CaPt2ZnGe (calcium platinum zinc germanide) (space group P4/nmm, #129) was studied in DFT (r2SCAN), where its density of states within about 0.2 eV of the Fermi energy equals 0.450 states/eV per atom, its single-crystal elastic constant C11 equals 135.7 GPa, its single-crystal elastic constant C12 equals 75.55 GPa, its single-crystal elastic constant C13 equals 108.9 GPa, its single-crystal elastic constant C33 equals 186.2 GPa and its single-crystal elastic constant C44 equals 39.33 GPa.
Within SCAN+rVV10, V2NiRh (space group Cmcm) (remark: doubtful: it includes the strain energy of another functional's geometry) is found to have a heat of formation of -0.3 eV per atom.